Relaxed structures from a DFT study of the reaction O-H* + WF6 → O-WF5* + HF (first ligand exchange) on chlorinated α-Al2O3(0001), with 5.1 terminal Cl and 5.1 bridging OH per nm²

They can include metastable forms, forms that only their symmetry keeps from distorting, and reference structures, such as a clean host or a free molecule. Many lattices were held, and may come from another functional. Learned potentials proposed many of the starting structures, and made any amorphous part.

A slab (56 Al, 14 Cl, 6 F, 14 H, 84 O and 1 W atoms), relaxed in r2SCAN+rVV10 with the first 49 atoms held:
175
Lattice="12.5758 0 0 -6.2879 10.891 0 0 0 30" pbc="T T F"
Cl 7.958 1.451 6
Cl 3.473 2.996 6
Cl -1.035 4.543 6
Cl 7.07 6.114 6
Cl 2.557 7.667 6
Cl -1.926 9.218 6
Cl 6.163 10.778 6
H 1.761 1.189 7.833
H 9.84 2.75 7.829
H 5.354 4.301 7.833
H 0.86 5.86 7.831
H -3.632 7.416 7.831
H 4.453 8.972 7.831
H -0.038 10.528 7.832
Al 7.937 1.525 8.087
Al 3.446 3.079 8.087
Al -1.046 4.635 8.087
Al 7.04 6.192 8.087
Al 2.547 7.748 8.087
Al -1.944 9.303 8.087
Al 6.141 10.86 8.087
O 1.212 1.088 8.631
O 9.296 2.645 8.631
O 4.805 4.2 8.631
O 0.312 5.756 8.629
O -4.177 7.312 8.631
O 3.905 8.868 8.629
O -0.585 10.424 8.63
O 10.987 0.624 8.8
O 3.785 1.535 8.829
O 6.496 2.179 8.801
O -0.706 3.09 8.828
O 2.005 3.735 8.8
O 7.377 4.646 8.828
O -2.487 5.291 8.801
O 2.886 6.202 8.827
O 5.598 6.847 8.8
O -1.605 7.758 8.828
O 1.106 8.403 8.801
O 6.479 9.314 8.828
O -3.385 9.959 8.801
O 1.988 10.87 8.827
Al 5.338 1.126 9.641
Al 0.847 2.682 9.64
Al 8.931 4.238 9.641
Al 4.44 5.794 9.639
Al -0.051 7.349 9.64
Al -4.543 8.906 9.64
Al 3.542 10.462 9.64
Al 2.732 0.521 9.983
Al 10.819 2.078 9.985
Al 6.327 3.632 9.983
Al 1.836 5.187 9.984
Al -2.655 6.743 9.985
Al 5.429 8.299 9.983
Al 0.938 9.855 9.982
O 4.305 0.08 10.874
O 6.744 0.545 10.902
O 9.609 0.965 10.919
O -0.185 1.638 10.881
O 2.251 2.102 10.909
O 5.117 2.519 10.918
O 7.903 3.193 10.875
O 10.342 3.663 10.917
O 0.626 4.075 10.927
O 3.411 4.746 10.875
O 5.848 5.213 10.909
O 8.715 5.632 10.926
O -1.082 6.302 10.881
O 1.354 6.769 10.909
O 4.222 7.187 10.918
O 7.004 7.857 10.879
O -3.138 8.326 10.908
O -0.272 8.742 10.92
O 2.513 9.414 10.874
O 4.949 9.883 10.908
O -4.764 10.3 10.92
Al 12.561 0.004 11.734
Al 8.067 1.56 11.726
Al 3.579 3.114 11.733
Al -0.909 4.674 11.748
Al 7.173 6.224 11.737
Al 2.682 7.782 11.731
Al -1.812 9.34 11.727
Al 5.403 1.029 12.234
Al 0.911 2.587 12.242
Al 9.004 4.143 12.242
Al 4.511 5.696 12.238
Al 0.015 7.257 12.241
Al -4.477 8.808 12.237
Al 3.611 10.366 12.238
O 8.357 0.065 13.049
O 3.863 1.626 13.05
O 6.73 2.039 13.047
O 2.973 6.293 13.042
O -1.532 7.845 13.047
O 11.223 0.49 13.065
O 1.084 0.955 13.1
O 9.176 2.511 13.094
O -0.626 3.187 13.071
O 2.24 3.6 13.064
O 4.68 4.064 13.096
O 7.466 4.742 13.055
O -2.249 5.161 13.091
O 0.183 5.624 13.104
O 5.837 6.711 13.064
O 8.271 7.178 13.105
O 1.346 8.269 13.061
O 3.784 8.733 13.092
O 6.562 9.405 13.052
O -3.154 9.823 13.062
O -0.716 10.29 13.084
Al 2.657 0.514 13.996
Al 10.741 2.073 14.007
Al 6.255 3.618 13.994
Al 1.764 5.181 13.985
Al -2.736 6.744 14.002
Al 5.355 8.293 13.993
Al 0.857 9.848 13.998
Al 8.134 1.457 14.312
Al 3.647 3.02 14.329
Al 7.242 6.131 14.335
Al 2.759 7.691 14.323
Al -1.754 9.249 14.312
Al 6.337 10.799 14.328
Al -0.841 4.591 14.358
O 9.682 1.054 15.144
O 5.195 2.602 15.146
O 1.602 6.624 15.149
O 4.307 7.271 15.144
O -0.211 8.835 15.112
O 6.977 0.413 15.168
O 2.488 1.968 15.178
O -2.002 3.539 15.213
O 0.717 4.162 15.156
O 6.085 5.078 15.175
O 8.801 5.725 15.176
O -2.9 8.194 15.174
O 5.179 9.747 15.17
O -4.686 10.387 15.154
O -0.321 1.498 15.349
O 7.746 3.053 15.269
O 3.286 4.611 15.343
O 6.873 7.724 15.35
O -2.117 10.838 15.33
O -1.158 6.186 15.432
O 2.384 9.264 15.364
Al 5.534 1.058 15.887
Al 1.042 2.613 15.887
Al 9.092 4.154 15.882
Al 4.642 5.729 15.889
Al 0.205 7.337 15.885
Al -4.345 8.841 15.889
Al 3.732 10.399 15.887
H 7.249 2.948 16.104
H 2.726 4.511 16.134
H 6.32 7.618 16.146
H -2.655 10.732 16.136
H 11.724 1.37 16.158
H -1.719 6.068 16.219
H 1.892 9.077 16.199
Cl 0.745 7.886 17.849
Cl 8.669 3.946 17.927
Cl 5.464 1.096 17.973
Cl 0.993 2.676 17.978
Cl 4.63 5.821 17.975
Cl -4.334 8.883 17.98
Cl 3.808 10.538 17.969
F -1.486 5.803 18.304
F -1.505 3.819 20.008
F 0.497 5.47 19.954
W -1.319 5.636 20.164
F -3.136 5.819 20.335
F -1.152 7.459 20.304
F -1.137 5.471 21.977

A slab (56 Al, 14 Cl, 6 F, 14 H, 84 O and 1 W atoms), relaxed in r2SCAN+rVV10 with the first 49 atoms held:
175
Lattice="12.5758 0 0 -6.2879 10.891 0 0 0 30" pbc="T T F"
Cl 7.958 1.451 6
Cl 3.473 2.996 6
Cl -1.035 4.543 6
Cl 7.07 6.114 6
Cl 2.557 7.667 6
Cl -1.926 9.218 6
Cl 6.163 10.778 6
H 1.761 1.189 7.833
H 9.84 2.75 7.829
H 5.354 4.301 7.833
H 0.86 5.86 7.831
H -3.632 7.416 7.831
H 4.453 8.972 7.831
H -0.038 10.528 7.832
Al 7.937 1.525 8.087
Al 3.446 3.079 8.087
Al -1.046 4.635 8.087
Al 7.04 6.192 8.087
Al 2.547 7.748 8.087
Al -1.944 9.303 8.087
Al 6.141 10.86 8.087
O 1.212 1.088 8.631
O 9.296 2.645 8.631
O 4.805 4.2 8.631
O 0.312 5.756 8.629
O -4.177 7.312 8.631
O 3.905 8.868 8.629
O -0.585 10.424 8.63
O 10.987 0.624 8.8
O 3.785 1.535 8.829
O 6.496 2.179 8.801
O -0.706 3.09 8.828
O 2.005 3.735 8.8
O 7.377 4.646 8.828
O -2.487 5.291 8.801
O 2.886 6.202 8.827
O 5.598 6.847 8.8
O -1.605 7.758 8.828
O 1.106 8.403 8.801
O 6.479 9.314 8.828
O -3.385 9.959 8.801
O 1.988 10.87 8.827
Al 5.338 1.126 9.641
Al 0.847 2.682 9.64
Al 8.931 4.238 9.641
Al 4.44 5.794 9.639
Al -0.051 7.349 9.64
Al -4.543 8.906 9.64
Al 3.542 10.462 9.64
Al 2.735 0.519 9.985
Al 10.819 2.076 9.982
Al 6.327 3.632 9.984
Al 1.836 5.189 9.984
Al -2.656 6.744 9.983
Al 5.429 8.299 9.983
Al 0.937 9.855 9.984
O 4.309 0.078 10.881
O 6.744 0.546 10.91
O 9.609 0.964 10.921
O -0.183 1.636 10.877
O 2.254 2.103 10.91
O 5.119 2.519 10.921
O 7.9 3.191 10.878
O 10.338 3.657 10.907
O 0.628 4.075 10.92
O 3.409 4.748 10.878
O 5.846 5.213 10.908
O 8.71 5.631 10.92
O -1.081 6.304 10.875
O 1.357 6.772 10.911
O 4.219 7.186 10.92
O 7.003 7.858 10.876
O -3.137 8.327 10.908
O -0.269 8.744 10.923
O 2.51 9.415 10.878
O 4.947 9.882 10.906
O -4.762 10.3 10.919
Al 12.561 0.003 11.73
Al 8.069 1.558 11.735
Al 3.581 3.115 11.733
Al -0.912 4.673 11.73
Al 7.171 6.226 11.733
Al 2.681 7.785 11.737
Al -1.809 9.336 11.738
Al 5.408 1.025 12.243
Al 0.916 2.589 12.239
Al 9 4.141 12.237
Al 4.505 5.698 12.238
Al 0.018 7.256 12.243
Al -4.471 8.809 12.236
Al 3.607 10.367 12.239
O -1.529 7.858 13.039
O 6.567 9.407 13.044
O 8.355 0.067 13.058
O 11.224 0.492 13.062
O 1.087 0.957 13.097
O 3.868 1.625 13.052
O 6.731 2.042 13.066
O 9.17 2.512 13.097
O -0.623 3.184 13.056
O 2.241 3.601 13.067
O 4.68 4.068 13.096
O 7.461 4.738 13.054
O -2.251 5.155 13.055
O 0.194 5.622 13.09
O 2.967 6.294 13.06
O 5.835 6.71 13.06
O 8.274 7.177 13.097
O 1.342 8.264 13.078
O 3.782 8.73 13.087
O -3.149 9.825 13.067
O -0.708 10.288 13.112
Al 2.66 0.514 13.991
Al 10.743 2.076 13.997
Al 6.253 3.627 13.995
Al 1.759 5.186 14.002
Al -2.721 6.741 13.986
Al 5.356 8.292 13.98
Al 0.862 9.838 14.025
Al 8.134 1.461 14.326
Al 3.646 3.022 14.325
Al -0.843 4.592 14.322
Al 7.246 6.133 14.33
Al 2.751 7.693 14.334
Al -1.743 9.237 14.335
Al -6.23 10.802 14.321
O 9.688 1.062 15.144
O 5.197 2.612 15.145
O 4.307 7.279 15.146
O 6.98 0.412 15.191
O 2.49 1.97 15.175
O -1.995 3.539 15.182
O 0.704 4.17 15.155
O 6.086 5.084 15.181
O 8.801 5.722 15.154
O 1.603 6.634 15.204
O -2.91 8.195 15.179
O -0.212 8.804 15.167
O 5.192 9.742 15.153
O -4.681 10.393 15.153
O 7.766 3.058 15.332
O 3.282 4.61 15.344
O -1.206 6.218 15.272
O 6.868 7.724 15.331
O 2.401 9.294 15.336
O -0.315 1.497 15.35
O -2.109 10.836 15.354
Al 5.532 1.071 15.886
Al 1.042 2.619 15.882
Al 9.125 4.171 15.888
Al 4.637 5.733 15.885
Al -4.357 8.841 15.883
Al 3.759 10.407 15.868
H -1.783 6.102 16.047
Al 0.197 7.296 15.986
H 7.23 2.952 16.139
H 2.746 4.494 16.149
H 6.311 7.629 16.125
H -2.672 10.739 16.143
H 11.731 1.364 16.16
H 1.894 9.124 16.162
F 1.063 8.292 17.33
Cl 3.952 10.557 17.944
Cl 5.502 1.207 17.976
Cl 1.046 2.685 17.973
Cl 9.009 4.188 17.976
Cl 4.562 5.823 17.973
Cl -0.331 6.181 17.968
Cl -4.446 8.856 17.974
F -1.208 8.848 18.102
F 1.224 9.814 19.167
W 0.136 8.345 19.263
F 1.694 7.471 19.667
F -0.597 7.176 20.478
F -0.667 9.474 20.466

A slab (56 Al, 14 Cl, 6 F, 14 H, 84 O and 1 W atoms), relaxed in r2SCAN+rVV10 with the first 49 atoms held:
175
Lattice="12.5758 0 0 -6.2879 10.891 0 0 0 30" pbc="T T F"
Cl 7.958 1.451 6
Cl 3.473 2.996 6
Cl -1.035 4.543 6
Cl 7.07 6.114 6
Cl 2.557 7.667 6
Cl -1.926 9.218 6
Cl 6.163 10.778 6.001
H 1.761 1.189 7.833
H 9.84 2.75 7.829
H 5.354 4.301 7.833
H 0.86 5.86 7.831
H -3.632 7.416 7.831
H 4.453 8.972 7.831
H -0.038 10.528 7.832
Al 7.937 1.525 8.087
Al 3.446 3.079 8.087
Al -1.046 4.635 8.087
Al 7.04 6.192 8.087
Al 2.547 7.748 8.087
Al -1.944 9.303 8.087
Al 6.141 10.86 8.087
O 1.212 1.088 8.631
O 9.296 2.645 8.631
O 4.805 4.2 8.631
O 0.312 5.756 8.629
O -4.177 7.312 8.631
O 3.905 8.868 8.629
O -0.585 10.424 8.63
O 10.987 0.624 8.8
O 3.785 1.535 8.829
O 6.496 2.179 8.801
O -0.706 3.09 8.828
O 2.005 3.735 8.8
O 7.378 4.646 8.828
O -2.487 5.291 8.801
O 2.886 6.202 8.827
O 5.598 6.847 8.8
O -1.605 7.758 8.828
O 1.106 8.403 8.801
O 6.479 9.314 8.828
O -3.385 9.958 8.801
O 1.988 10.87 8.827
Al 5.338 1.126 9.641
Al 0.847 2.682 9.64
Al 8.931 4.238 9.641
Al 4.44 5.794 9.639
Al -0.051 7.35 9.64
Al -4.543 8.906 9.64
Al 3.542 10.462 9.64
Al 2.734 0.521 9.983
Al 10.818 2.076 9.983
Al 6.327 3.632 9.985
Al 1.837 5.187 9.985
Al -2.656 6.743 9.982
Al 5.429 8.299 9.984
Al 0.938 9.856 9.984
O 4.308 0.081 10.874
O 6.746 0.549 10.91
O 9.609 0.963 10.921
O -0.183 1.635 10.878
O 2.253 2.104 10.909
O 5.12 2.521 10.921
O 7.899 3.192 10.879
O 10.337 3.658 10.908
O 0.627 4.076 10.921
O 3.411 4.747 10.881
O 5.846 5.214 10.911
O 8.71 5.63 10.922
O -1.081 6.303 10.877
O 1.357 6.771 10.912
O 4.22 7.187 10.922
O 7.002 7.858 10.877
O -3.137 8.324 10.905
O -0.27 8.741 10.919
O 2.511 9.415 10.879
O 4.947 9.882 10.909
O -4.764 10.3 10.917
Al 12.563 0.004 11.733
Al 8.07 1.562 11.736
Al 3.581 3.113 11.737
Al -0.914 4.671 11.732
Al 7.171 6.225 11.735
Al 2.682 7.784 11.737
Al -1.812 9.339 11.727
Al 5.407 1.032 12.241
Al 0.917 2.586 12.239
Al 8.996 4.142 12.241
Al 4.508 5.694 12.243
Al 0.017 7.256 12.238
Al -4.474 8.808 12.234
Al 3.609 10.369 12.24
O 3.866 1.635 13.042
O 6.564 9.407 13.048
O -3.15 9.82 13.049
O 8.355 0.07 13.057
O 11.225 0.491 13.066
O 1.09 0.954 13.098
O 6.726 2.042 13.077
O 9.17 2.506 13.09
O -0.623 3.181 13.053
O 2.24 3.604 13.066
O 4.682 4.067 13.112
O 7.456 4.736 13.059
O -2.251 5.155 13.062
O 0.188 5.624 13.097
O 2.969 6.297 13.057
O 5.832 6.712 13.066
O 8.271 7.178 13.095
O -1.521 7.849 13.052
O 1.342 8.27 13.073
O 3.777 8.738 13.1
O -0.707 10.282 13.079
Al 2.675 0.512 13.99
Al 10.739 2.07 13.994
Al 6.253 3.619 14.029
Al 1.76 5.185 13.994
Al -2.731 6.741 13.993
Al 5.355 8.296 13.99
Al 0.852 9.856 13.993
Al 8.131 1.462 14.33
Al 3.643 3.02 14.331
Al -0.845 4.577 14.324
Al 7.238 6.133 14.327
Al 2.746 7.697 14.336
Al -1.741 9.253 14.317
Al -6.223 10.802 14.327
O 9.685 1.052 15.149
O 8.792 5.729 15.145
O 6.964 0.405 15.182
O 2.484 1.97 15.173
O 5.171 2.609 15.187
O -1.999 3.524 15.172
O 0.705 4.169 15.152
O 6.083 5.087 15.19
O 1.591 6.641 15.182
O 4.301 7.283 15.151
O -2.893 8.201 15.174
O -0.191 8.835 15.158
O 5.192 9.746 15.164
O -4.673 10.387 15.15
O 7.781 3.062 15.323
O -1.218 6.168 15.336
O 6.875 7.728 15.338
O -2.104 10.867 15.255
O -0.311 1.497 15.361
O 3.273 4.619 15.35
O 2.392 9.289 15.377
Al 1.044 2.622 15.885
Al 9.129 4.18 15.872
Al 4.632 5.737 15.884
Al 0.138 7.283 15.885
Al -4.34 8.841 15.888
Al 3.76 10.405 15.888
Al 5.561 1.091 15.966
H -2.651 10.742 16.049
H 2.712 4.52 16.141
H -1.758 6.054 16.141
H 6.327 7.625 16.138
H 11.721 1.371 16.161
H 7.312 2.862 16.165
H 1.809 9.205 16.154
F 6.592 1.907 17.324
F 4.841 0.514 17.516
Cl 1.103 2.726 17.978
Cl 9.153 4.295 17.961
Cl 4.601 5.844 17.978
Cl 0.074 7.288 17.977
Cl -4.383 8.88 17.978
Cl 3.941 10.566 17.969
F 0.782 10.471 18.174
W 6.183 0.872 19.161
F 7.829 1.661 19.348
Cl 4.814 2.611 19.437
F -1.224 10.391 19.653
F 6.476 0.75 20.967

A slab (56 Al, 14 Cl, 14 H and 84 O atoms), relaxed in r2SCAN+rVV10 with the first 49 atoms held:
168
Lattice="12.5758 0 0 -6.2879 10.891 0 0 0 30" pbc="T T F"
Cl 7.958 1.451 6
Cl 3.473 2.996 6
Cl -1.035 4.543 6
Cl 7.07 6.114 6
Cl 2.557 7.667 6
Cl -1.926 9.218 6
Cl 6.163 10.778 6.001
H 1.761 1.189 7.833
H 9.84 2.75 7.829
H 5.354 4.301 7.833
H 0.86 5.86 7.831
H -3.632 7.416 7.831
H 4.453 8.972 7.831
H -0.038 10.528 7.832
Al 7.937 1.525 8.087
Al 3.446 3.079 8.087
Al -1.046 4.635 8.087
Al 7.04 6.192 8.087
Al 2.547 7.748 8.087
Al -1.944 9.303 8.087
Al 6.141 10.86 8.087
O 1.212 1.088 8.631
O 9.296 2.645 8.631
O 4.805 4.2 8.631
O 0.312 5.756 8.629
O -4.177 7.312 8.631
O 3.905 8.868 8.629
O -0.585 10.424 8.63
O 10.987 0.624 8.8
O 3.785 1.535 8.829
O 6.496 2.179 8.801
O -0.706 3.09 8.828
O 2.005 3.735 8.8
O 7.378 4.646 8.828
O -2.487 5.291 8.801
O 2.886 6.202 8.827
O 5.598 6.847 8.8
O -1.605 7.758 8.828
O 1.106 8.403 8.801
O 6.479 9.314 8.828
O -3.385 9.958 8.801
O 1.988 10.87 8.827
Al 5.338 1.126 9.641
Al 0.847 2.682 9.64
Al 8.931 4.238 9.641
Al 4.44 5.794 9.639
Al -0.051 7.35 9.64
Al -4.543 8.906 9.64
Al 3.542 10.462 9.64
Al 2.734 0.52 9.984
Al 10.818 2.077 9.983
Al 6.327 3.632 9.984
Al 1.836 5.187 9.983
Al -2.656 6.743 9.983
Al 5.429 8.299 9.983
Al 0.937 9.856 9.983
O 4.308 0.08 10.878
O 6.744 0.547 10.909
O 9.609 0.964 10.921
O -0.183 1.635 10.877
O 2.253 2.103 10.91
O 5.118 2.519 10.922
O 7.901 3.191 10.877
O 10.338 3.659 10.91
O 0.627 4.075 10.921
O 3.41 4.747 10.876
O 5.846 5.214 10.909
O 8.711 5.632 10.922
O -1.081 6.303 10.877
O 1.355 6.77 10.907
O 4.22 7.187 10.92
O 7.003 7.859 10.877
O -3.137 8.326 10.909
O -0.272 8.743 10.921
O 2.512 9.415 10.876
O 4.948 9.882 10.908
O -4.763 10.299 10.921
Al 12.562 0.004 11.734
Al 8.07 1.56 11.734
Al 3.58 3.116 11.735
Al -0.912 4.671 11.734
Al 7.172 6.227 11.735
Al 2.68 7.783 11.732
Al -1.812 9.339 11.734
Al 5.406 1.031 12.24
Al 0.915 2.586 12.24
Al 9 4.143 12.24
Al 4.508 5.698 12.239
Al 0.015 7.254 12.238
Al -4.475 8.809 12.239
Al 3.61 10.366 12.238
O 2.968 6.293 13.049
O 8.358 0.07 13.051
O 11.223 0.489 13.064
O 1.086 0.954 13.098
O 3.867 1.626 13.054
O 6.732 2.044 13.065
O 9.17 2.511 13.097
O -0.624 3.182 13.053
O 2.242 3.6 13.066
O 4.678 4.067 13.098
O 7.46 4.738 13.054
O -2.25 5.156 13.065
O 0.187 5.622 13.096
O 5.834 6.712 13.065
O 8.271 7.178 13.099
O -1.524 7.849 13.052
O 1.342 8.268 13.062
O 3.78 8.735 13.095
O 6.561 9.405 13.053
O -3.15 9.823 13.064
O -0.712 10.289 13.097
Al 2.659 0.514 13.997
Al 10.743 2.07 13.996
Al 6.251 3.625 13.997
Al 1.761 5.182 13.993
Al -2.731 6.737 13.996
Al 5.353 8.294 13.996
Al 0.861 9.849 13.995
Al 8.138 1.465 14.328
Al 3.647 3.022 14.332
Al -0.844 4.577 14.33
Al 7.24 6.133 14.331
Al 2.748 7.689 14.325
Al -1.743 9.243 14.328
Al -6.235 10.8 14.329
O 9.691 1.052 15.148
O 0.71 4.163 15.149
O 4.3 7.277 15.143
O -0.191 8.83 15.148
O -4.683 10.386 15.148
O 6.982 0.412 15.174
O 2.49 1.969 15.178
O 5.2 2.607 15.151
O -2.002 3.525 15.176
O 6.082 5.081 15.177
O 8.793 5.718 15.151
O 1.592 6.635 15.17
O -2.9 8.191 15.174
O 5.183 9.749 15.178
O -0.314 1.501 15.343
O 7.77 3.057 15.344
O -1.209 6.169 15.348
O 6.873 7.725 15.349
O 2.378 9.279 15.341
O -2.111 10.835 15.346
O 3.283 4.614 15.35
Al 5.538 1.061 15.889
Al 1.044 2.618 15.891
Al 9.129 4.173 15.892
Al 4.64 5.736 15.891
Al 0.152 7.286 15.89
Al -4.342 8.843 15.89
Al 3.735 10.397 15.889
H 11.72 1.392 16.146
H 7.226 2.948 16.145
H 2.729 4.512 16.146
H -1.756 6.062 16.148
H 1.836 9.17 16.146
H -2.656 10.727 16.147
H 6.328 7.616 16.15
Cl 5.528 1.125 17.975
Cl 1.003 2.685 17.976
Cl 9.102 4.233 17.978
Cl 4.636 5.854 17.975
Cl 0.171 7.36 17.975
Cl -4.334 8.931 17.975
Cl 3.682 10.459 17.975

A slab (56 Al, 14 Cl, 5 F, 13 H, 84 O and 1 W atoms), relaxed in r2SCAN+rVV10 with the first 49 atoms held:
173
Lattice="12.5758 0 0 -6.2879 10.891 0 0 0 30" pbc="T T F"
Cl 7.958 1.451 6
Cl 3.473 2.996 6
Cl -1.035 4.543 6
Cl 7.07 6.114 6
Cl 2.557 7.667 6
Cl -1.926 9.218 6
Cl 6.163 10.778 6
H 1.761 1.189 7.833
H 9.84 2.75 7.829
H 5.354 4.301 7.833
H 0.86 5.86 7.831
H -3.632 7.416 7.831
H 4.453 8.972 7.831
H -0.038 10.528 7.832
Al 7.937 1.525 8.087
Al 3.446 3.079 8.087
Al -1.046 4.635 8.087
Al 7.04 6.192 8.087
Al 2.547 7.748 8.087
Al -1.944 9.303 8.087
Al 6.141 10.86 8.087
O 1.212 1.088 8.631
O 9.296 2.645 8.631
O 4.805 4.2 8.631
O 0.312 5.756 8.629
O -4.177 7.312 8.631
O 3.905 8.868 8.629
O -0.585 10.424 8.63
O 10.987 0.624 8.8
O 3.785 1.535 8.829
O 6.496 2.179 8.801
O -0.706 3.09 8.828
O 2.005 3.735 8.8
O 7.377 4.646 8.828
O -2.487 5.291 8.801
O 2.886 6.202 8.827
O 5.598 6.847 8.8
O -1.605 7.758 8.828
O 1.106 8.403 8.801
O 6.479 9.314 8.828
O -3.385 9.959 8.801
O 1.988 10.87 8.827
Al 5.338 1.126 9.641
Al 0.847 2.682 9.64
Al 8.931 4.238 9.641
Al 4.44 5.794 9.639
Al -0.051 7.349 9.64
Al -4.543 8.906 9.64
Al 3.542 10.462 9.64
Al 2.734 0.522 9.985
Al 10.817 2.074 9.981
Al 6.327 3.632 9.984
Al 1.837 5.188 9.983
Al -2.657 6.744 9.983
Al 5.43 8.297 9.98
Al 0.935 9.857 9.983
O 4.309 0.081 10.882
O 6.739 0.547 10.912
O 9.608 0.966 10.91
O -0.184 1.636 10.876
O 2.249 2.11 10.91
O 5.12 2.521 10.919
O 7.903 3.193 10.874
O 10.343 3.658 10.914
O 0.626 4.075 10.922
O 3.404 4.744 10.876
O 5.844 5.213 10.905
O 8.714 5.632 10.921
O -1.085 6.308 10.889
O 1.35 6.771 10.918
O 4.221 7.186 10.913
O 7.009 7.855 10.87
O -3.126 8.323 10.919
O -0.274 8.742 10.929
O 2.502 9.413 10.876
O 4.945 9.879 10.898
O -4.759 10.297 10.916
Al 8.073 1.562 11.734
Al 3.584 3.114 11.736
Al -0.91 4.669 11.725
Al 7.171 6.223 11.734
Al 2.687 7.784 11.74
Al -1.808 9.345 11.735
Al 6.271 10.888 11.728
Al 0.907 2.57 12.239
Al 8.994 4.136 12.242
Al 4.508 5.703 12.235
Al -4.475 8.812 12.236
Al 3.611 10.367 12.23
Al 5.401 1.042 12.25
Al 0.014 7.245 12.257
O 8.358 0.096 13.024
O 11.219 0.485 13.04
O 3.837 1.637 13.026
O 7.459 4.742 13.046
O 2.958 6.308 13.024
O 6.557 9.393 13.029
O 1.084 0.939 13.082
O 6.735 2.05 13.061
O 9.174 2.508 13.091
O -0.61 3.169 13.086
O 2.21 3.611 13.092
O 4.658 4.073 13.088
O -2.251 5.163 13.064
O 0.176 5.591 13.101
O 5.835 6.716 13.055
O 8.276 7.188 13.097
O -1.485 7.859 13.115
O 1.308 8.269 13.097
O 3.747 8.729 13.067
O -3.14 9.819 13.064
O -0.7 10.281 13.114
Al 1.78 5.199 13.914
Al 0.922 9.894 13.937
Al 2.65 0.524 13.994
Al 10.733 2.022 14.025
Al 6.239 3.623 14.009
Al -2.736 6.756 13.983
Al 5.317 8.283 13.972
Al 8.129 1.505 14.342
Al 3.634 3.031 14.338
Al -0.921 4.548 14.308
Al 7.243 6.135 14.331
Al -1.749 9.278 14.344
Al 6.33 10.772 14.312
Al 2.694 7.724 14.369
O 9.649 1.014 15.143
O 5.172 2.564 15.079
O 6.077 5.079 15.147
O 8.812 5.727 15.132
O 1.6 6.562 15.144
O 4.262 7.272 15.113
O 5.133 9.721 15.089
O -4.69 10.366 15.133
O 6.946 0.429 15.162
O 2.439 2.001 15.157
O 10.54 3.476 15.161
O -2.865 8.19 15.193
O 4.135 0.019 15.303
O -0.347 1.464 15.313
O 0.645 4.229 15.314
O -0.137 8.957 15.301
O 2.284 9.319 15.342
O 7.767 3.072 15.366
O 3.334 4.59 15.421
O 6.883 7.704 15.38
O -1.147 6.016 15.472
Al 1 2.553 15.947
Al 9.131 4.18 15.898
Al 4.668 5.766 15.897
Al -4.338 8.831 15.899
Al 3.723 10.369 15.909
Al 5.555 1.122 16.013
H -1.849 6.172 16.128
H -2.723 10.749 16.078
H 11.782 1.208 16.162
H 7.23 2.905 16.204
H 2.808 4.486 16.247
H 6.368 7.536 16.201
Al 0.514 5.928 16.333
W 0.829 9.233 16.888
F -0.094 7.432 17.178
F -0.703 10.489 17.176
F 2.223 8.133 17.418
F 1.839 10.711 17.369
Cl 6.131 2.271 17.776
Cl 4.598 10.676 17.822
Cl 5.095 6.173 17.908
Cl 0.941 2.057 17.973
Cl 9.334 4.431 17.963
Cl 1.565 5.21 18.031
Cl -4.196 8.973 17.975
F 0.438 9.159 18.685
